| Formula | Theory | Result |
|---|---|---|
| Sr₂NI(0001) (R-3m)/Be₂C(111) (Fm-3m) stack | r2SCAN+rVV10 with HSE06 band edges | valence band offset of Sr₂NI with respect to Be₂C -1.92 eV; conduction band offset of Sr₂NI with respect to Be₂C -1.03 eV |
| BaNb₂O₆(001) (C222₁)/BiCuS₂(001) (Pnma) stack | r2SCAN+rVV10 with HSE06 band edges | valence band offset of BaNb₂O₆ with respect to BiCuS₂ -1.94 eV; conduction band offset of BaNb₂O₆ with respect to BiCuS₂ 1.20 eV |
| F-43m InP(111)A on P3121 Se(10-10), fit 2 | r2SCAN+rVV10 with HSE06 band edges | valence band offset of InP with respect to Se -0.632 eV; conduction band offset of InP with respect to Se -0.825 eV |
| YVO₄(110) (I4₁/amd)/B₆P(0001) (R-3m) stack | r2SCAN+rVV10 with HSE06 band edges | valence band offset of YVO₄ with respect to B₆P -2.84 eV; conduction band offset of YVO₄ with respect to B₆P -1.59 eV |
| Te₂SO₇(010) (Pmn2₁)/BaTiO₃(100) (P4mm) stack | r2SCAN+rVV10 with HSE06 band edges | valence band offset of Te₂SO₇ with respect to BaTiO₃ -2.64 eV; conduction band offset of Te₂SO₇ with respect to BaTiO₃ -1.10 eV |
| CaO(100) (Fm-3m)/Rb₂Se(110) (Fm-3m) stack, coincidence cell 2 | r2SCAN+rVV10 with HSE06 band edges | valence band offset of CaO with respect to Rb₂Se -0.705 eV; conduction band offset of CaO with respect to Rb₂Se 1.98 eV |
| GeSe(100) (Pnma)/GaN(110) (F-43m) stack | r2SCAN+rVV10 with HSE06 band edges | valence band offset of GeSe with respect to GaN 1.32 eV; conduction band offset of GeSe with respect to GaN -0.347 eV |
| SiO₂(101) (P4₁2₁2)/AlN(11-20) (P6₃mc) stack, coincidence cell 2 | r2SCAN+rVV10 with HSE06 band edges | valence band offset of SiO₂ with respect to AlN -1.26 eV; conduction band offset of SiO₂ with respect to AlN 0.650 eV |
| MgGeP₂(110) (I-42d)/InSb(100) (F-43m) stack | r2SCAN+rVV10 with HSE06 band edges | valence band offset of MgGeP₂ with respect to InSb -0.847 eV; conduction band offset of MgGeP₂ with respect to InSb 1.15 eV |
| SrTiO₃(110) (Pm-3m)/Rb₂PtC₂(10-10) (P-3m1) stack | r2SCAN+rVV10 with HSE06 band edges | valence band offset of SrTiO₃ with respect to Rb₂PtC₂ -3.24 eV; conduction band offset of SrTiO₃ with respect to Rb₂PtC₂ -1.39 eV |
| AlP(110) (F-43m)/SnO₂(100) (P4₂/mnm) stack, coincidence cell 2 | r2SCAN+rVV10 with HSE06 band edges | valence band offset of AlP with respect to SnO₂ 2.29 eV; conduction band offset of AlP with respect to SnO₂ 1.70 eV |
| KLaO₂(10-11) (R-3m)/SnO₂(100) (P4₂/mnm) stack, coincidence cell 2 | r2SCAN+rVV10 with HSE06 band edges | valence band offset of KLaO₂ with respect to SnO₂ 2.51 eV; conduction band offset of KLaO₂ with respect to SnO₂ 4.78 eV |